DFT results

C7H6N4S3 in P21, No. 4 was studied in r2SCAN+rVV10, where its calculated least direct gap equals 1.21 eV.

Within r2SCAN meta-GGA, CuMgNiTi in F-43m, No. 216 is found to have a nearest neighbours (Mg–Ni) of 2.62 Å, a nearest neighbours (Ti–Cu) of 2.62 Å and a nearest neighbours (Ti–Ni) of 2.62 Å.